Computed values

At the GGA-PBE level, WTiO4 [Cmmm] (+2% (010) biaxial strain) (remark: doubtful) shows an energy relative to the unstrained cell of 15.60 meV/atom.